Computed values

tetragonal VPd6Sb [#123]
functional: DFT (r2SCAN)
N(EF) with SOC: 0.57 per eV per atom

hexagonal SmAuGe [#186]
functional: DFT (r2SCAN)
N(EF) with SOC: 0.21 per eV per atom